1. InAlSe3, neutral Se vacancy (next to 3 Al) in a sheet, 45-atom cell: MS1 (remark: doubtful) valence band maximum below the vacuum level 6.40 eV
2. orthorhombic SiSe₂ [#72], Mo-for-Si substitution (Mo_Si), substituted fraction x = 1/12: HSE06+D3(BJ) (remark: doubtful: it includes the strain energy of another functional's geometry) substitution energy E_sub 2.04 eV
3. Ti₄PdS₈ [#119]: PBEsol volume 18.6 A^3/atom
4. ordered Cs₀.₇₅Rb₀.₂₅BrF [#38]: PBEsol computed band gap 2.50 eV
5. Cd₂Zn₄S₅Se [#8]: PBEsol computed largest energy gap near the Fermi level 1.183 eV, computed E_gap (HOMO-LUMO) 1.183 eV
6. Nb5VCoRh [Pmm2]: PBEsol volume 15.7 A^3/atom
7. La₃BiSe₂ (101̄0) surface [#164], thickness t = 7.6 Å: r²SCAN+D3(BJ)-ATM valence band maximum below the vacuum level 2.97 eV
8. La5SnGe2 [Fmmm], neutral La vacancy (14-fold site), 32-atom cell, from the pure elements: r2SCAN ΔEf 1.26 eV
9. Cu₂PtC₆N₈H₆ [#164], neutral Cu vacancy (V_Cu), calculated in a cell of 69 atoms: rVV10 (remark: doubtful: the cell isn't fully relaxed) computed largest energy gap near the Fermi level 2.411 eV, computed E_gap (HOMO-LUMO) 0.000 eV
10. PdAu12Ag3 [P4/mmm], neutral Ag-on-Au antisite (site 4 of 5), 32-atom cell, from the pure elements: PBEsol ΔEf -0.07 eV
11. Ti₃InAl₂ (110) surface [#123], thickness t = 4.0 Å: r2SCAN E_vac − EF 4.08 eV
12. Ni₃AuZn₂ [#123]: PBEsol density of states within about 0.2 eV of the Fermi energy 0.427 states/eV per atom